With rev-vdW-DF2, we obtain for the elementary step CH3CCHC(CH3)O* → CH3CCHCCH3* + O* at the Al/Rh-terminated (110) surface of RhAl (remark: this method missed its lab check) an Ea from the adsorbed reactant of 0.51 eV.

With RPBE//rev-vdW-DF2, we obtain for the reaction Ti(NH3)CpCl2* → TiCpCl2* + NH3* on N/Ti-terminated TiN(100) an Ea from the adsorbed reactant of 0.06 eV.

With rev-vdW-DF2, we obtain for the surface reaction CH3CCHC_ads → CH2CCHC_ads + H_ads on single-crystal Ni(111) (remark: this method missed its lab check) an Ea from the adsorbed reactant of 0.43 eV.

Calculations on the reaction CCN* → C2* + N* on Al-terminated RuAl(100) with rev-vdW-DF2 (remark: this method missed its lab check; a much lower path may exist) yield an Ea from the adsorbed reactant of 2.38 eV.

With RPBE//rev-vdW-DF2, we obtain for CCHCHCHCCHO* → CCHCHCHC* + HCO* on Ir(211) an Ea from the adsorbed reactant of 0.17 eV.

With RPBE//rev-vdW-DF2, we obtain for C2H5* dissociation to CH3CH* + H* on Si-terminated IrSi(011) (cell axes ordered b < a < c) an Ea from the adsorbed reactant of 1.22 eV.

With rev-vdW-DF2, we obtain for the reaction CF3C(O)CC(CF)O* → CF2C(O)CC(CF)O* + F* on Cu(111) (remark: this method missed its lab check) an Ea from the adsorbed reactant of 0.79 eV.

With rev-vdW-DF2, we obtain for the reaction CO2* → CO* + O* on Si-terminated NiSi2(111) (remark: this method missed its lab check; the top lies below the separated reactants or products) an Ea from the adsorbed reactant of 0.68 eV and a transition-state energy relative to the gas-phase reactant of 0.41 eV.

With RPBE//rev-vdW-DF2, we obtain for the carbon-depositing step CNH* → NH* + C* on the (111) face of rhodium an Ea from the adsorbed reactant of 1.73 eV.

Calculations on splitting of SiHOC(CH3)(CHC(CH3)(O))* on Ru(0001) into co-product adsorbates acetylacetonate (acac*) and SiH* (acac: acetylacetonate) with optB88-vdW//rev-vdW-DF2 (remark: the same calculation in rev-vdW-DF2 missed its lab check) yield an Ea from the adsorbed reactant of 0.42 eV.

Calculations on the reaction Al(N(CH3)2)2(CH3)* → Al(N(CH3)2)2* + CH3* on Al-terminated γ-TiAl(110) with r2SCAN+rVV10//rev-vdW-DF2 (remark: the same calculation in rev-vdW-DF2 missed its lab check; the saddle has no imaginary mode on a rigid slab; the slab's lower magnetic state isn't used) yield an Ea from the adsorbed reactant of 0.78 eV and a transition-state energy relative to the gas-phase reactant of -2.09 eV.

Calculations on C2H6* → 2 CH3* on Hf/N-terminated HfN(100) with rev-vdW-DF2 (remark: this method missed its lab check; the program warned about an electronic state) yield an Ea from the adsorbed reactant of 2.23 eV and a transition-state energy relative to the gas-phase reactant of 1.93 eV.

Calculations on the decomposition of adsorbed BC to B and C adatoms on the Mo(110) facet with r2SCAN+rVV10//rev-vdW-DF2 (remark: the same calculation in rev-vdW-DF2 missed its lab check) yield an Ea from the adsorbed reactant of 1.26 eV.

Calculations on CH3OH* → CH2OH* + H* on the Ni/Si-terminated NiSi(010) surface (lattice parameters b < a < c) with rev-vdW-DF2 (remark: this method missed its lab check) yield an Ea from the adsorbed reactant of 1.29 eV and a transition-state energy relative to the gas-phase reactant of 0.43 eV.

With rev-vdW-DF2, we obtain for the reaction CH3C* → CH3* + C* on Si-terminated C54-TiSi2(111) (remark: this method missed its lab check) an Ea from the adsorbed reactant of 1.25 eV.

Calculations on the reaction CH2CH* → CH2C* + H* on Co(0001) with rev-vdW-DF2 (remark: this method missed its lab check) yield an Ea from the adsorbed reactant of 0.23 eV.

With optB88-vdW//rev-vdW-DF2, we obtain for CCHCHCHC* → CHCHC* + CHC* on Si-terminated TaSi2(10-12) (remark: the same calculation in rev-vdW-DF2 missed its lab check; the surface itself rearranges) an Ea from the adsorbed reactant of 0.84 eV.

Calculations on SiF3CH3(a) → SiF2CH3(a) + F(a) on the (110) face of CsCl-prototype RuSi terminated by both Ru and Si with rev-vdW-DF2 (remark: this method missed its lab check) yield an Ea from the adsorbed reactant of 1.12 eV and a transition-state energy relative to the gas-phase reactant of 0.84 eV.

Calculations on the reaction CH2CH* → C2H2* + H* on Al/Co-terminated CoAl(110) with optB88-vdW//rev-vdW-DF2 (remark: the same calculation in rev-vdW-DF2 missed its lab check) yield an Ea from the adsorbed reactant of 0.52 eV.

With RPBE//rev-vdW-DF2, we obtain for the reaction Mo((CH3)3CN)2(N(CH3)2)(NH)* → Mo((CH3)3CN)2(N(CH3)2)N* + H* on Mo/N-terminated β-Mo2N(001) (remark: the program warned about an electronic state) an Ea from the adsorbed reactant of 1.26 eV.

With rev-vdW-DF2, we obtain for SiHN(CH3)2* → N(CH3)2* + SiH* on Si-terminated NbSi2(10-12) (remark: this method missed its lab check; the barrier may be too low, as DFT didn't follow the whole path) an Ea from the adsorbed reactant of 0.30 eV.

Calculations on splitting of chemisorbed CH3CH2CH2CH3 into adsorbed CH3CH2CH2CH2 and a hydrogen adatom on Al-terminated θ-CuAl2(001) with RPBE//rev-vdW-DF2 (remark: the reactant is unbound in this method, so this means little) yield an Ea from the adsorbed reactant of 1.65 eV.

With optB88-vdW//rev-vdW-DF2, we obtain for the reaction Al(CH3CH(CH2)CH3)2(Cp)* → Al(CH3CH(CH2)CH3)(Cp)* + CH3CH(CH2)CH3* on Al-terminated Al3Ti(110) (remark: the same calculation in rev-vdW-DF2 missed its lab check; the path may rise further; only an estimate, as no saddle converged) an Ea from the adsorbed reactant of 0.75 eV and a transition-state energy relative to the gas-phase reactant of -0.25 eV.

With RPBE//rev-vdW-DF2, we obtain for the elementary step HCN* → CN* + H* at the Si/Ti-terminated (0001) surface of Ti5Si3 (remark: its magnetic state may differ from rev-vdW-DF2's; the program warned about an electronic state) an Ea from the adsorbed reactant of 1.80 eV.

Calculations on the formation of CH2NH2* and H* from adsorbed CH3NH2 on (010)-oriented ScSi with Sc/Si surface termination (Miller indices for c < a < b) with optB88-vdW//rev-vdW-DF2 (remark: the same calculation in rev-vdW-DF2 missed its lab check; the program warned about an electronic state) yield an Ea from the adsorbed reactant of 1.21 eV.

Calculations on CH3C(CH2)(CH3)N* → CH3C(CH3)N* + CH2* on Al-terminated Al3Ta(110) with optB88-vdW//rev-vdW-DF2 (remark: the same calculation in rev-vdW-DF2 missed its lab check) yield an Ea from the adsorbed reactant of 0.94 eV.

With RPBE//rev-vdW-DF2, we obtain for SiH3Br_ads → SiH2Br_ads + H_ads on silicon-terminated Mo5Si3(110) (remark: the barrier may be too low, as DFT didn't follow the whole path; it probably has a faster way to split) an Ea from the adsorbed reactant of 0.00 eV and a transition-state energy relative to the gas-phase reactant of -0.55 eV.

With rev-vdW-DF2, we obtain for C2H4* → 2 CH2* on Co/Si-terminated CoSi(100) (remark: this method missed its lab check) an Ea from the adsorbed reactant of 1.09 eV and a transition-state energy relative to the gas-phase reactant of -0.23 eV.

Calculations on SiClOH* → SiOH* + Cl* on the Mo/Si-terminated (110) surface of tetragonal MoSi2 with rev-vdW-DF2 (remark: this method missed its lab check; the top lies below the separated reactants or products) yield an Ea from the adsorbed reactant of -0.01 eV.

With r2SCAN+rVV10//rev-vdW-DF2, we obtain for the CH3Cl* → CH3* + Cl* step on the Ni-terminated δ-Ni2Si(100) slab (axes b < a < c) (remark: the same calculation in rev-vdW-DF2 missed its lab check) an Ea from the adsorbed reactant of 0.72 eV and a transition-state energy relative to the gas-phase reactant of -0.19 eV.

Calculations on the reaction Al(CH2CHCH2)Cl2* → Al(CH2CHCH2)Cl* + Cl* on Al/Ni-terminated NiAl(110) with RPBE//rev-vdW-DF2 (remark: the top lies below the separated reactants or products) yield an Ea from the adsorbed reactant of 0.31 eV and a transition-state energy relative to the gas-phase reactant of -0.31 eV.

Calculations on MoO2Cl_ads → MoOCl_ads + O_ads on silicon-terminated Mo3Si(110) with r2SCAN+rVV10//rev-vdW-DF2 (remark: the same calculation in rev-vdW-DF2 missed its lab check; the barrier may be far too high, as the path may not begin at the reactant's lowest pose) yield an Ea from the adsorbed reactant of 0.85 eV.